Formula & Symmetry & Case & Functional & Remark & Result \\
\hline
Li + Pt system (two neutral atoms in free space) & - & lowest electronic state found, head-on collision, by centre-of-mass energy & scalar-relativistic ωB97M-V & not checked against measurements; lacks spin-orbit coupling, which matters here & r$_{min}$ at 1 eV 1.523 angstrom; r$_{min}$ at 3 eV 1.402 angstrom; r$_{min}$ at 10 eV 1.195 angstrom; r$_{min}$ at 30 eV 0.980 angstrom; r$_{min}$ at 100 eV 0.742 angstrom \\
amorphous SiO2 with 4.1 OH per nm² & - & tetrakis(dimethylamido)hafnium adsorbed on a full inhibitor layer of 1,2,4-triazole (bound by triazole + OH* → C2H2N3* + H2O; 3.4 per nm²), less one molecule per cell,, 1.45 nm² cell & r2SCAN+rVV10 & not checked against measurements; one patch of a glass that a learned potential made; the slab has a lower form & non-dissociative adsorption energy (negative if bound) -1.20 eV \\
InGaZnO$_{4}$ (amorphous) & - & O atom (bonded to 2 In and 1 Ga; 3.33 Å from the defect) at interstitial H (charge -1; as a hydroxyl; nearest metals Ga at 2.5 Å, Zn at 2.7 Å, In at 3.0 Å, In at 3.2 Å and Zn at 3.6 Å) & DFT (r2SCAN) & not checked against measurements; a learned potential made the glass; metals trap two of the electrons, and in HSE06 such forms are almost never as stable as charge +1; includes a lasting rearrangement of the glass; without the cell's charged background, about 0.2 eV higher per unit of positive charge; with the core hole its sign may differ & initial-state O 1s core-level binding energy shift relative to the O average in the defect-free film -0.10 eV; initial-state O 1s core-level binding energy shift relative to the same atom in the defect-free structure 0.02 eV \\
Si(100) (2×1) reconstructed surface with every dimer atom capped by one H & - & reaction Si-H* + Hf(MeCp)2Me(OMe) → Si-Hf(MeCp)2(OMe)* + CH4 (Hf(MeCp)2Me(OMe) = methoxo(methyl)bis(methylcyclopentadienyl)hafnium), 1.18 nm² cell, gas at 10 Pa & transition-state theory on rev-vdW-DF2//r2SCAN+rVV10 & this method missed its lab check on sticking probabilities; with estimated vibrations & base-10 logarithm of the per-site net rate in s⁻¹ at 150 °C, assuming no competing reactions -10.1; base-10 logarithm of the per-site net rate in s⁻¹ at 250 °C, assuming no competing reactions -8.5; base-10 logarithm of the per-site net rate in s⁻¹ at 350 °C, assuming no competing reactions -7.3; base-10 logarithm of the per-site net rate in s⁻¹ at 450 °C, assuming no competing reactions -6.5 \\
Ga single atom + V_Se(top) in free-standing GaSe monolayer & - & where it lands from above & r2SCAN+rVV10 & - & Q$_{B}$(Ga) 0.27 e; Ga magnetic moment (Hirshfeld) 0.25 Bohr magnetons; net spin moment 1 Bohr magnetons; minimum Ga-Ga interatomic separation 2.80 angstrom \\
electron-induced dipolar dissociation of gaseous IrHF$_{2}$ into F⁻ and IrHF⁺ & - & - & ωB97M-V//ωB97X-D3(BJ) & not checked against measurements & thermochemical reaction threshold ΔE(0 K) 10.74 eV \\
clean monoclinic ZrO$_{2}$(-111) surface & - & O atom (bonded to Mo) of intact adsorbed MoO2Cl2, coverage 0.75 per nm² & r2SCAN+rVV10 & at best metastable, as a reacted form is lower & d(O–Mo) 1.67 angstrom; height along the surface normal, measured from the adsorbate-free slab's topmost heavy atom 2.8 angstrom \\
decomposition of Co(CO)$_{3}$* to Co(CO)$_{2}$* + CO* on Si-terminated CoSi$_{2}$(111) with an overlayer of 16.1 Si atoms nm⁻² & - & 1.12 nm² cell & r2SCAN+rVV10//rev-vdW-DF2 & this method puts whole depositions too far uphill & reaction energy relative to isolated adsorbed species, without coadsorbate interactions -0.13 eV \\
Cl substituting for Al at the Σ5 (210)[001] symmetric tilt grain boundary in L12 Al3Sc & - & 0.89 solute atoms per nm² & LAK + Landauer transport & the same calculation in r2SCAN missed its lab check on pure metals' clean boundaries & added area-specific resistance vs. the undoped boundary 0.23 fΩ m²; RA 1.80 fΩ m²; mean probability of electron backscattering at the interface 50.8 %; Landauer conductance per unit area 0.2827 ×10¹⁵ S/m² \\
pristine molybdenum (110) substrate & - & surface Mo atom (bonded to 10 Mo, and to N of the adsorbate; 0.1 Å above the adsorbate-free surface's top heavy atom; one of 2 alike) beside intact adsorbed SiMe2(NMe2)2, coverage 0.89 per nm² & RPBE ΔSCF on r2SCAN+rVV10 geometries & its lab check passed, but had no case like this; at best metastable, as a reacted form is lower & Mo 3d5/2 XPS peak position on a Fermi-referenced binding-energy scale calibrated with one measured line 227.77 eV; Mo 3d5/2 relative binding energy (substrate line set to zero) -0.13 eV \\
Sn(NMe2)4 adsorbed on bare Si0.5Ge0.5(100), with buckled dimers (p(2×2)) & - & coverage 0.82 per nm², intact & HSE06-D3//r2SCAN+rVV10 & the same calculation in r2SCAN+rVV10 missed its lab check; one random arrangement of the alloy; at best metastable, as a reacted form is lower in r2SCAN+rVV10 & adsorption energy, negative when adsorption is favourable -2.01 eV \\
the Si-terminated fluorite NiSi2(111) / 7 atomic planes of N-terminated rock-salt TaN(111) / Si-terminated fluorite NiSi2(111) junction & - & listed from the bottom up, matched at 3:4:3 surface cells, strained by up to 3%, each crystal's close-packed rows turned from the last one's by 30° then 30°, the two leads aligned & DFT (r2SCAN) & this method missed its lab check; an idealized interface & adhesive work between TaN and the NiSi$_{2}$ above it 0.95 J/m2 \\
non-crystalline In–Ga–Zn oxide with [In]:[Ga]:[Zn] = 1:1:2 & - & O atom (of a hydroxyl; neighbours Zn at 1.99 Å (which has 4 O), Zn at 2.19 Å (5 O), In at 2.28 Å (6 O); H at 0.969 Å; 0.97 Å from the defect) at interstitial H (charge -1; as a hydroxyl; nearest metals Zn at 2.4 Å, Zn at 2.5 Å, In at 2.7 Å, Zn at 2.8 Å and Zn at 3.3 Å) & HSE06 on r2SCAN geometries & such values missed their lab check; a learned potential made the glass; metals trap two of the electrons, and in HSE06 such forms are almost never as stable as charge +1; includes a lasting rearrangement of the glass & ¹⁷O NMR quadrupolar coupling parameter C_Q -6.42 MHz; η$_{Q}$ 0.72 \\
bare Ru(0001) & - & reaction HfCp2Me2 → C12H15Hf* + H* (by C-H scission; HfCp2Me2 = bis(cyclopentadienyl)dimethylhafnium) at a full inhibitor layer of pyridine (bound by pyridine → pyridine*; 2.5 per nm²), 1.57 nm² cell & optB88-vdW//r2SCAN+rVV10 & not checked against measurements; the inhibitors move aside, over an unknown barrier & transition-state energy relative to the separated reactants 1.05 eV; activation barrier relative to the adsorbed state 1.95 eV; increase in TS energy caused by the inhibitor, relative to the uninhibited surface, each at its best site 2.02 eV; energy change of reaction from isolated reactants to adsorbed products 0.05 eV \\
free-standing (110) slab of polar orthorhombic (Pca21) HfO$_{2}$ with 8 cation layers & - & polar axis c, with 1 × (O added as a peroxide) on each face per 36 Å² cell & r2SCAN+rVV10 & not checked against measurements & mean bond length in cation plane 1 from the higher-E$_{vac}$ surface 2.095 angstrom; mean bond length in cation plane 2 from the higher-E$_{vac}$ surface 2.090 angstrom; mean bond length in cation plane 3 from the higher-E$_{vac}$ surface 2.131 angstrom; mean bond length in cation plane 4 from the higher-E$_{vac}$ surface 2.126 angstrom; mean bond length in cation plane 5 from the higher-E$_{vac}$ surface 2.124 angstrom; mean bond length in cation plane 6 from the higher-E$_{vac}$ surface 2.131 angstrom \\
neutral complex [Au(C$_{2}$O$_{4}$)(OH)(H$_{2}$O)] in water & - & square planar, singlet, ligand bound by 2 carboxyl O; ligand, in any protonation state: oxalate & B3LYP-D4/C-PCM with no outer waters & - & bond length r(O-H) at the H bearing the most positive charge 0.978 angstrom; ZPVE 173.2 kJ/mol; coordination number of gold 4 \\
thiophene adsorbed on TiN(111), with a full layer of NH in the places of the next N & - & coverage 1.08 per nm², intact & r2SCAN+rVV10 & an idealized termination & net QTAIM charge of the adsorbate 0.01 e; ΔΦ 0.01 eV \\
Al vacancy on Al-terminated L12 Al3Lu(110) & - & ideal cut, lowest-energy termination & DFT (r2SCAN) & not checked against measurements; this ideal face wouldn't be stable in equilibrium & harmonic TST attempt frequency for the [001] hop 5.1 THz; abs(ν‡), imaginary mode at the transition state, along [001] 1.3 THz \\
the gas-phase reaction Hf(CH3O)(MeCp)2(CH3) → Hf(CH3O)(MeCp)(CH3) + MeCp & - & - & a collision-limit estimate on r2SCAN-D4//PBE0-D3(BJ) with Lindemann falloff & not checked against measurements & decadic logarithm of the maximum rate coefficient in s⁻¹ at 300 °C in 100 Pa of N$_{2}$ -11.2 \\
wet-etch step in which OH⁻(aq) breaks the Si-Si bond of Si(GeH$_{3}$)$_{2}$(OH)-SiH$_{3}$ (cluster model of SiGe) & - & 3 further explicit waters, etchant at 1 mol/L, associative path & ωB97M-V/SMD//B3LYP-D4 & this method missed its lab check & ΔG of the reactant complex vs. separated reactants (25 °C) -14.8 kJ/mol; Gibbs free energy of the first transition state (Si-O bond formation) relative to the separated reactants at 25 °C 41.7 kJ/mol; Gibbs free energy of the first intermediate (adduct) relative to the separated reactants at 25 °C 2.7 kJ/mol; G$_{rel}$ of the second TS (Si–Si bond rupture, 25 °C, zero at the isolated reactants) 19.3 kJ/mol; G(INT2) − G(separated reactants) at 25 °C (bond broken, new group on the center) 2.8 kJ/mol; ΔG‡ for H transfer via TS3 measured from the separated reactants at 25 °C 4.8 kJ/mol \\
decomposition of Al(N(CH$_{3}$)$_{2}$)2* to Al(N(CH$_{3}$)$_{2}$)* and N(CH$_{3}$)$_{2}$* on the Al/Co-terminated (110) surface of CoAl & - & - & harmonic transition-state theory on r2SCAN+rVV10//rev-vdW-DF2 & the same calculation in rev-vdW-DF2 missed its lab check on barriers; the slab's lower magnetic state isn't used & decadic logarithm of the forward rate coefficient in s⁻¹ at 200 °C 9.3; decadic logarithm of the forward rate coefficient in s⁻¹ at 300 °C 10.0; decadic logarithm of the forward rate coefficient in s⁻¹ at 400 °C 10.6; log10 of the reverse rate constant in s⁻¹ at 300 °C, per site at unit coverages 7.4 \\
4H-SiC & P63mc & Si on C's site, 4H polytype, charge +1, spin 1/2, on the quasi-cubic site of C, about C1 symmetry, nucleus: Si with 4 C at 1.88 to 1.91 Å, 4.8 Å from the atom with the most spin & DD-PBE0 on HSE06 geometries & rough, as it's sensitive to the k-mesh; the isotropic part lacks core polarization & ²⁹Si isotropic hyperfine coupling constant 8.55 MHz; anisotropic ²⁹Si hyperfine constant b (A∥ = a + 2b) -4.05 MHz \\
the gas-phase dissociation BOF2⁺ → BOF + F⁺ & - & - & ωB97M-V//ωB97X-D3(BJ) & not checked against measurements & ΔE$_{diss}$(0 K) 7.45 eV \\
amorphous Al$_{2}$O$_{3}$ with 7.2×10¹⁴ OH/cm² & - & reaction O-H* + Ru(EtCp)(dmpd) → O-Ru(dmpd)* + EtCpH (Ru(EtCp)(dmpd) = (2,4-dimethylpentadienyl)(ethylcyclopentadienyl)ruthenium), 1.11 nm² cell & rev-vdW-DF2//r2SCAN+rVV10 & r2SCAN+rVV10 missed its lab check on barriers; crowded by its periodic images; one patch of a glass that a learned potential made; the slab has a lower form & activation barrier relative to the adsorbed state 1.70 eV; transition-state energy relative to the separated reactants 0.61 eV \\
RuAl (ruthenium monoaluminide) & Pm-3m & (2 2 -1)-oriented surface, unreconstructed, vicinal to (110), second lowest-energy edge termination in PBEsol at midway chemical potentials, whose least coordinated atom is Ru with 7 neighbours, with 0.5 fewer Al atoms per period than the crystal and its terraces would have & LDA on rescaled PBEsol geometries & not checked against measurements & workfunction 5.00 eV \\
pristine (100) facet of Cu & - & ordered monolayer of the alkyne C6H10 (R-C≡CH → RCC* + ½ H2, R = butyl), 3.94 molecules per nm², 1 per cell & rev-vdW-DF2 & this kind of calculation missed its lab check; such changes were mostly too negative & work function difference (coated minus uncoated) -1.56 eV \\
Ir(111) with one fcc-bound O atom per four top-layer Ir atoms (2×2 periodicity) & - & surface Ir atom (bonded to 9 Ir, and to C of the adsorbate; 1.1 Å below the adsorbate-free surface's top heavy atom) beside reacted COS (split into CO (on Ir) and S (on Ir)), coverage 0.98 per nm² & r2SCAN+rVV10 & other products may be lower & lower end of the Ir–Ir bond-length range 2.70 angstrom; max. Ir-Ir bond distance 2.84 angstrom; bond length between surface Ir and adsorbate C 1.84 angstrom \\
aqueous oxidation of the Si-C bond of Si(OH)3-CH3 (a cluster model of a low-k organosilicate) by peracetic acid & - & 3 further explicit waters, etchant at 1 mol/L, multistep oxidation & LC-ωPBE-D3(BJ)/SMD//B3LYP-D4 & this method missed its lab check & ΔG‡ at 25 °C (maximum rise in G from the reactants or any prior minimum) 180.7 kJ/mol; log10(k$_{Eyring}$/s⁻¹) per bond at 25 °C with 1 mol/L etchant -18.9 \\
clean NiAl(110) surface after uptake of 4.3 O atoms/nm² & - & removal of one surface atom as AlO(g), 0.92 nm² cell & rev-vdW-DF2//r2SCAN+rVV10 & not checked against measurements; an upper bound & removal energy at the easiest site found, with any ligands taken from the surface 6.77 eV \\
amorphous Ga2O3 & - & Ga atom (neighbours O at 1.87, 1.87, 1.89 and 2.02 Å; nearest metal Ga at 2.77 Å; 1.95 Å from the defect) at an O vacancy holding one H (charge 0; as H on metal; the missing O was bonded to 4 Ga; nearest metals Ga at 1.6 Å, Ga at 2.0 Å, Ga at 2.2 Å, Ga at 2.2 Å and Ga at 3.3 Å) & DFT (r2SCAN) & a learned potential made the glass; it may ionize in a larger cell; this form is never the stable one in HSE06 & integrated s spin density within the atom's PAW sphere 0.045 electrons; p spin population ρ$_{p}$ inside the atom's PAW sphere 0.044 electrons; spin-up minus spin-down d occupation in the atom's PAW sphere 0.014 electrons \\
free-standing (100) slab of polar orthorhombic (Pca21) Hf$_{0.5}$Zr$_{0.5}$O$_{2}$ with 6 cation layers & - & polar axis c, Hf and Zr in alternate planes, with 1 × (O replaced by 2 Cl) on each face per 26 Å² cell & r2SCAN+rVV10 & the same calculation in HSE06 missed its lab check; the k-mesh can miss a band edge & ionization energy (IE) from the bulk VBM at the face with positive polarization charge 9.01 eV; ionisation potential from the bulk valence band maximum at the negatively polarised face 9.32 eV \\
GaN (gallium(III) nitride) & - & F$_{\mathrm{i}}$, charge 0, spin 1/2, about Cs symmetry & r2SCAN on HSE06 geometries & this charge is never the stable one & total spin-up minus spin-down population of the F atoms 0.08 electrons; total spin-up minus spin-down population of the Ga atoms -0.01 electrons; total spin-up minus spin-down population of the N atoms 0.94 electrons \\